Relaxed structures from a DFT study of GaSb (F-43m); in tension along [211]

They can include metastable forms, forms that only their symmetry keeps from distorting, and reference structures, such as a clean host or a free molecule. Many lattices were held, and may come from another functional.

The crystal (GaSb), relaxed in r2SCAN with its tensile strain held at 1% and its other strains free:
{"group": "Cm", "cell": {"a": 7.521, "b": 4.327, "c": 4.34, "beta": 124.69}, "sites": [["Ga", "2a", 0.4998, 0.5, 0.9989], ["Sb", "2a", 0.2502, 0.5, 0.2511]]}

The crystal (GaSb), relaxed in r2SCAN with its tensile strain held at 2.5% and its other strains free:
{"group": "Cm", "cell": {"a": 7.531, "b": 4.31, "c": 4.345, "beta": 123.85}, "sites": [["Ga", "2a", 0.4995, 0.5, 0.9973], ["Sb", "2a", 0.2505, 0.5, 0.2527]]}

The crystal (GaSb), relaxed in r2SCAN with its tensile strain held at 5% and its other strains free:
{"group": "Cm", "cell": {"a": 7.544, "b": 4.287, "c": 4.354, "beta": 122.45}, "sites": [["Ga", "2a", 0.4994, 0.5, 0.9952], ["Sb", "2a", 0.2506, 0.5, 0.2548]]}

The crystal (GaSb), relaxed in r2SCAN with its tensile strain held at 7.5% and its other strains free:
{"group": "Cm", "cell": {"a": 7.555, "b": 4.269, "c": 4.365, "beta": 121.05}, "sites": [["Ga", "2a", 0.4994, 0.5, 0.9935], ["Sb", "2a", 0.2506, 0.5, 0.2565]]}

The crystal (GaSb), relaxed in r2SCAN with its tensile strain held at 10% and its other strains free:
{"group": "Cm", "cell": {"a": 7.56, "b": 4.256, "c": 4.377, "beta": 119.64}, "sites": [["Ga", "2a", 0.4996, 0.5, 0.992], ["Sb", "2a", 0.2504, 0.5, 0.258]]}

The crystal (GaSb), relaxed in r2SCAN with its tensile strain held at 12.5% and its other strains free:
{"group": "Cm", "cell": {"a": 7.576, "b": 4.242, "c": 4.386, "beta": 118.24}, "sites": [["Ga", "2a", 0.0004, 0, 0.9919], ["Sb", "2a", 0.2496, 0.5, 0.2581]]}

The crystal (GaSb), relaxed in r2SCAN with its tensile strain held at 15% and its other strains free:
{"group": "Cm", "cell": {"a": 7.579, "b": 4.227, "c": 4.405, "beta": 116.88}, "sites": [["Ga", "2a", 0.001, 0, 0.9916], ["Sb", "2a", 0.249, 0.5, 0.2584]]}

The crystal (GaSb), relaxed in r2SCAN with its tensile strain held at 17.5% and its other strains free:
{"group": "Cm", "cell": {"a": 7.592, "b": 4.216, "c": 4.419, "beta": 115.5}, "sites": [["Ga", "2a", 0.0024, 0, 0.9928], ["Sb", "2a", 0.2476, 0.5, 0.2572]]}

The crystal (GaSb), relaxed in r2SCAN with its tensile strain held at 22.5% and its other strains free:
{"group": "Cm", "cell": {"a": 7.588, "b": 4.213, "c": 4.496, "beta": 113.17}, "sites": [["Ga", "2a", 0.0071, 0, 0.0017], ["Sb", "2a", 0.2429, 0.5, 0.2483]]}

The crystal (GaSb), relaxed in r2SCAN with its tensile strain held at 21.25% and its other strains free:
{"group": "Cm", "cell": {"a": 7.596, "b": 4.207, "c": 4.462, "beta": 113.62}, "sites": [["Ga", "2a", 0.0054, 0, 0.9974], ["Sb", "2a", 0.2446, 0.5, 0.2526]]}

The crystal (GaSb), relaxed in r2SCAN with its tensile strain held at 19.11% and its other strains free:
{"group": "Cm", "cell": {"a": 7.594, "b": 4.213, "c": 4.441, "beta": 114.73}, "sites": [["Ga", "2a", 0.0035, 0, 0.9945], ["Sb", "2a", 0.2465, 0.5, 0.2555]]}

The crystal (GaSb), relaxed in r2SCAN with its tensile strain held at 20% and its other strains free:
{"group": "Cm", "cell": {"a": 7.594, "b": 4.211, "c": 4.453, "beta": 114.31}, "sites": [["Ga", "2a", 0.0044, 0, 0.9962], ["Sb", "2a", 0.2456, 0.5, 0.2538]]}

The crystal (GaSb), relaxed in PBEsol with its tensile strain held at 1% and its other strains free:
{"group": "Cm", "cell": {"a": 7.493, "b": 4.31, "c": 4.322, "beta": 124.68}, "sites": [["Ga", "2a", 0.4998, 0.5, 0.9989], ["Sb", "2a", 0.2502, 0.5, 0.2511]]}

The crystal (GaSb), relaxed in PBEsol with its tensile strain held at 2.5% and its other strains free:
{"group": "Cm", "cell": {"a": 7.502, "b": 4.292, "c": 4.327, "beta": 123.83}, "sites": [["Ga", "2a", 0.4995, 0.5, 0.9971], ["Sb", "2a", 0.2505, 0.5, 0.2529]]}

The crystal (GaSb), relaxed in PBEsol with its tensile strain held at 5% and its other strains free:
{"group": "Cm", "cell": {"a": 7.518, "b": 4.266, "c": 4.332, "beta": 122.4}, "sites": [["Ga", "2a", 0.4992, 0.5, 0.9947], ["Sb", "2a", 0.2508, 0.5, 0.2553]]}

The crystal (GaSb), relaxed in PBEsol with its tensile strain held at 7.5% and its other strains free:
{"group": "Cm", "cell": {"a": 7.527, "b": 4.246, "c": 4.339, "beta": 120.95}, "sites": [["Ga", "2a", 0.4992, 0.5, 0.9926], ["Sb", "2a", 0.2508, 0.5, 0.2574]]}

The crystal (GaSb), relaxed in PBEsol with its tensile strain held at 10% and its other strains free:
{"group": "Cm", "cell": {"a": 7.535, "b": 4.228, "c": 4.35, "beta": 119.54}, "sites": [["Ga", "2a", 0.4994, 0.5, 0.991], ["Sb", "2a", 0.2506, 0.5, 0.259]]}

The crystal (GaSb), relaxed in PBEsol with its tensile strain held at 12.5% and its other strains free:
{"group": "Cm", "cell": {"a": 7.535, "b": 4.211, "c": 4.352, "beta": 118.01}, "sites": [["Ga", "2a", 0, 0, 0.9895], ["Sb", "2a", 0.25, 0.5, 0.2605]]}

The crystal (GaSb), relaxed in PBEsol with its tensile strain held at 15% and its other strains free:
{"group": "Cm", "cell": {"a": 7.542, "b": 4.195, "c": 4.361, "beta": 116.56}, "sites": [["Ga", "2a", 0.0007, 0, 0.9885], ["Sb", "2a", 0.2493, 0.5, 0.2615]]}

The crystal (GaSb), relaxed in PBEsol with its tensile strain held at 17.5% and its other strains free:
{"group": "Cm", "cell": {"a": 7.563, "b": 4.176, "c": 4.376, "beta": 115.22}, "sites": [["Ga", "2a", 0.0014, 0, 0.9885], ["Sb", "2a", 0.2486, 0.5, 0.2615]]}

The crystal (GaSb), relaxed in PBEsol with its tensile strain held at 22.5% and its other strains free:
{"group": "Cm", "cell": {"a": 7.57, "b": 4.132, "c": 4.397, "beta": 112.3}, "sites": [["Ga", "2a", 0.0043, 0, 0.9907], ["Sb", "2a", 0.2457, 0.5, 0.2593]]}

The crystal (GaSb), relaxed in PBEsol with its tensile strain held at 25% and its other strains free:
{"group": "Cm", "cell": {"a": 7.578, "b": 4.118, "c": 4.409, "beta": 110.87}, "sites": [["Ga", "2a", 0.0064, 0, 0.9931], ["Sb", "2a", 0.2436, 0.5, 0.2569]]}

The crystal (GaSb), relaxed in PBEsol with its tensile strain held at 20% and its other strains free:
{"group": "Cm", "cell": {"a": 7.566, "b": 4.154, "c": 4.385, "beta": 113.75}, "sites": [["Ga", "2a", 0.0027, 0, 0.9892], ["Sb", "2a", 0.2473, 0.5, 0.2608]]}

The crystal (GaSb), relaxed in RPBE with its tensile strain held at 1% and its other strains free:
{"group": "Cm", "cell": {"a": 7.702, "b": 4.432, "c": 4.448, "beta": 124.72}, "sites": [["Ga", "2a", 0.4998, 0.5, 0.9989], ["Sb", "2a", 0.2502, 0.5, 0.2511]]}

The crystal (GaSb), relaxed in RPBE with its tensile strain held at 2.5% and its other strains free:
{"group": "Cm", "cell": {"a": 7.714, "b": 4.417, "c": 4.452, "beta": 123.88}, "sites": [["Ga", "2a", 0.4996, 0.5, 0.9976], ["Sb", "2a", 0.2504, 0.5, 0.2524]]}

The crystal (GaSb), relaxed in RPBE with its tensile strain held at 5% and its other strains free:
{"group": "Cm", "cell": {"a": 7.728, "b": 4.396, "c": 4.463, "beta": 122.49}, "sites": [["Ga", "2a", 0.4995, 0.5, 0.9956], ["Sb", "2a", 0.2505, 0.5, 0.2544]]}

The crystal (GaSb), relaxed in RPBE with its tensile strain held at 7.5% and its other strains free:
{"group": "Cm", "cell": {"a": 7.742, "b": 4.379, "c": 4.477, "beta": 121.13}, "sites": [["Ga", "2a", 0.4995, 0.5, 0.9942], ["Sb", "2a", 0.2505, 0.5, 0.2558]]}

The crystal (GaSb), relaxed in RPBE with its tensile strain held at 10% and its other strains free:
{"group": "Cm", "cell": {"a": 7.757, "b": 4.365, "c": 4.491, "beta": 119.78}, "sites": [["Ga", "2a", 0.4999, 0.5, 0.9933], ["Sb", "2a", 0.2501, 0.5, 0.2567]]}

The crystal (GaSb), relaxed in RPBE with its tensile strain held at 12.5% and its other strains free:
{"group": "Cm", "cell": {"a": 7.766, "b": 4.352, "c": 4.509, "beta": 118.43}, "sites": [["Ga", "2a", 0.0004, 0, 0.993], ["Sb", "2a", 0.2496, 0.5, 0.257]]}

The crystal (GaSb), relaxed in RPBE with its tensile strain held at 15% and its other strains free:
{"group": "Cm", "cell": {"a": 7.771, "b": 4.339, "c": 4.524, "beta": 117.04}, "sites": [["Ga", "2a", 0.0014, 0, 0.9932], ["Sb", "2a", 0.2486, 0.5, 0.2568]]}

The crystal (GaSb), relaxed in RPBE with its tensile strain held at 20% and its other strains free:
{"group": "Cm", "cell": {"a": 7.779, "b": 4.332, "c": 4.605, "beta": 114.78}, "sites": [["Ga", "2a", 0.0055, 0, 0.0013], ["Sb", "2a", 0.2445, 0.5, 0.2487]]}

The crystal (GaSb), relaxed in RPBE with its tensile strain held at 17.5% and its other strains free:
{"group": "Cm", "cell": {"a": 7.779, "b": 4.332, "c": 4.561, "beta": 115.89}, "sites": [["Ga", "2a", 0.0032, 0, 0.9965], ["Sb", "2a", 0.2468, 0.5, 0.2535]]}
